{"compound": "GaCoCuSc", "space_group": "F-43m", "method": "DFT-HSE06", "calculated energy band gap [eV]": 0.0}
{"compound": "In6P3AsSb2", "space_group": "P3m1", "method": "DFT-HSE06", "calculated energy band gap [eV]": 0.0}
{"compound": "epsilon-tantalum nitride", "space_group": "P-62m", "system": "+1.6% (0001) biaxial strain, out-of-plane dimension fixed", "observed": "unstrained TaN (ε, hexagonal, P-62m): band gap = 0 eV (a metal, no gap)", "method": "HISS+SOC", "calculated energy band gap [eV]": 0.0}
{"compound": "ordered Mg0.25Hg0.75S", "space_group": "P3m1", "system": "[1-100]–[0001] shear strain: +2.25%", "method": "r2SCAN+D3(BJ)", "calculated energy band gap [eV]": 0.4}
{"compound": "Pt10RhIr", "space_group": "C2/m", "method": "DFT-HSE06", "calculated energy band gap [eV]": 0.0}
{"compound": "AlPSiS", "space_group": "P3m1", "method": "r2SCAN0", "calculated energy band gap [eV]": 2.5}
{"compound": "ThRb2Br2I4", "space_group": "C2/m", "system": "in the unit cell of Cs2ThBr2I4", "method": "DD-r2SCANH+SOC", "calculated energy band gap [eV]": 5.4}
{"compound": "Al2ZnB6", "space_group": "P6/mmm", "method": "optB86b-vdW", "calculated energy band gap [eV]": 0.0}
{"compound": "Ga3Sr3Ge2SbO14", "space_group": "P321", "system": "(0001)-plane biaxial strain: -1.5%", "method": "DD-RSH-CAM", "calculated energy band gap [eV]": 7.2}
{"compound": "Hf2CN", "space_group": "Pmma", "system": "in the unit cell of Nb2CN", "method": "rMS-RPBEl", "calculated energy band gap [eV]": 0.0}
{"compound": "SnInCu2Pd2", "space_group": "I4mm", "system": "(110)-plane biaxial strain: +0.8%", "method": "DFT-HSE06", "calculated energy band gap [eV]": 0.0}
{"compound": "ordered ZnS0.5Se0.5", "space_group": "P3m1", "system": "P = 4 GPa", "method": "EV93", "calculated energy band gap [eV]": 2.4}
{"compound": "ordered W0.25Mo0.75S2", "space_group": "P-6m2", "method": "r2SCAN+D3(BJ)+SOC", "calculated energy band gap [eV]": 1.0}
{"compound": "BeMgGe2P4", "space_group": "I-4", "method": "DFT-HSE06", "calculated energy band gap [eV]": 2.0}
{"compound": "KAgTe", "space_group": "P63/mmc", "method": "r2SCANh", "calculated energy band gap [eV]": 1.4}
{"compound": "HgCu2SiSe4", "space_group": "I-42m", "method": "PBEsol+D3", "remark": "doubtful: the gap is so narrow that the bands may be crossed or inverted", "calculated energy band gap [eV]": 0.1}